r²SCAN+rVV10 run on HfCp2Cl2 adsorbed on hydroxylated monoclinic ZrO2(-111), with 4.5 bridging OH per nm², molecular adsorption, coverage 0.75 nm⁻² (remark: partly dissociated, with a bond stretched by over 18%; at best metastable, as a reacted form is lower in r2SCAN+rVV10; a bond of the surface opens) finished: net Bader charge on the adsorbate = -0.09 e, vacuum level shift on adsorption = 0.20 eV
rev-vdW-DF2 run on SiHCl2 adsorbed on the F-precovered (14.5 nm⁻²), Si-terminated (112) surface of tetragonal WSi2, simulation cell of 1.24 nm² in the surface plane (remark: the surface itself rearranges; the layer rearranges into a higher form than its reference, and a lower one may exist; the layer has a lower arrangement that the search missed; may include a further rebuilding of the surface) finished: net Bader charge on the adsorbate = 0.11 e, work function change on adsorption = -0.17 eV, highest harmonic wavenumber of the adsorbate = 2227 cm-1